1. ZrCuGe (I4/mmm), In substituting for Ge, 1 in 10: PBEsol DOS within ~0.4 eV of E_F 0.389 states/eV per atom
2. Ni3InSn2 (#191), neutral Sn-site vacancy, cell size N_atoms = 36: HSE06 DOS within ~0.4 eV of E_F 0.333 states/eV per atom
3. Ca2HfIr3 (#194), neutral Ca-site vacancy, cell size N_atoms = 36: vdW-DF-cx DOS within ~0.4 eV of E_F 0.607 states/eV per atom
4. La2Cu2GeSn (P-6m2): vdW-DF-cx DOS within ~0.4 eV of E_F 0.537 states/eV per atom
5. ZrNb3N4 (#187), substitutional B on the N site (next to 6 Nb), site fraction 1/16: r2SCAN+SOC DOS within ~0.4 eV of E_F 0.322 states/eV per atom
6. Sc3Pd2In4 (P-6), neutral Sc-on-Pd antisite (next to 3 In and 6 Sc), 27-atom cell: r2SCAN DOS within ~0.4 eV of E_F 0.508 states/eV per atom
7. TiOBr (#59), substitutional Se on the Br site, site fraction 1/8: HSE06+D3(BJ) (remark: doubtful: the cells may differ in a second way, such as a distortion that only some of them made, so their differences needn't come from the stated change) DOS within ~0.4 eV of E_F 0.173 states/eV per atom
8. CaAuF4 (#140): r2SCAN+D3(BJ)-ATM+SOC (remark: doubtful: the average over energy may be far from the value at the Fermi level itself, and can even change the other way) DOS within ~0.4 eV of E_F 0.435 states/eV per atom
9. Hf2Ta3Nb3C8 (C2/m), Zr substituting for Hf, 1 in 4: PBEsol DOS within ~0.4 eV of E_F 0.312 states/eV per atom
10. TaNbSn (I4mm): BLYP DOS within ~0.4 eV of E_F 0.523 states/eV per atom
11. Al (#139), Cd at a substitutional site, site fraction 1/36: SCAN DOS within ~0.4 eV of E_F 0.392 states/eV per atom
12. Y2Cu2Te (#187), substitutional Ni on the Cu site (site 2 of 2), site fraction 1/12: HSE06 DOS within ~0.4 eV of E_F 0.506 states/eV per atom
13. Rh3CoNi3Al7 (P1): HSE06 DOS within ~0.4 eV of E_F 0.350 states/eV per atom
14. PrNi4Cd (F-43m), In substituting for Cd, 1 in 4: BEEF-vdW DOS within ~0.4 eV of E_F 1.355 states/eV per atom, spin polarization P close to the Fermi level 61.40 %, total spin magnetic moment of the cell 5.568 μB, highest spin magnetic moment among all atomic sites 1.840 μB
15. Ca2Ir2GeSi (P4mm), neutral Ir-on-Ge antisite, 24-atom cell: r2SCAN DOS within ~0.4 eV of E_F 0.427 states/eV per atom
16. Mn5Si3-type Ti5Si3, substitutional Ru on the Ti site (15-fold site), site fraction 1/20: PBEsol DOS within ~0.4 eV of E_F 0.749 states/eV per atom
17. Ca3Ag2Al7 (#166): PBEsol DOS within ~0.4 eV of E_F 0.389 states/eV per atom
18. In7Sn3 (#186), substitutional Pb on the In site (6-fold site), site fraction 1/28: HSEsol DOS within ~0.4 eV of E_F 0.447 states/eV per atom
19. Cu3AsS4 (I-42m), Pb substituting for As, 1 in 4: LDA DOS within ~0.4 eV of E_F 0.347 states/eV per atom
20. Ca2PtGe2 (C2/m), neutral Pt-on-Ge antisite (9-fold site), 30-atom cell: r2SCAN+SOC DOS within ~0.4 eV of E_F 0.401 states/eV per atom
21. Hf3Sb (#82): TM DOS within ~0.4 eV of E_F 0.686 states/eV per atom
22. Ca4PdAg (#124): r2SCAN DOS within ~0.4 eV of E_F 0.692 states/eV per atom
23. HfCo6Ge4Si2 (P312): LDA (remark: doubtful: the cells may differ in a second way, such as a distortion that only some of them made, so their differences needn't come from the stated change) DOS within ~0.4 eV of E_F 0.670 states/eV per atom
24. Ca2Nb3O8 (#12), neutral Nb-site vacancy (site 2 of 2), cell size N_atoms = 26: LDA (remark: doubtful: a missing or small moment may come from starting with too little spin, or none) DOS within ~0.4 eV of E_F 0.116 states/eV per atom